Simulation summary

Crystal  Symmetry  Functional  Result  experiment
RuO2  P21/c  r²SCAN  shear modulus G 128 GPa; elastic modulus 328 GPa; Poisson's ratio 0.29; mass per unit volume 7.24 g/cm³; incompressibility K 251 GPa; universal anisotropy factor AU 0.87  RuO2 (rutile, P42/mnm): bulk modulus = 270 GPa (isothermal); RuO2 (tetragonal, P42/mnm): density = 6.97 g/cm³ (relative density)
K2Pa2O5F2  I4/mmm  r²SCAN  energy separation between the two highest valence bands 0.00 eV  -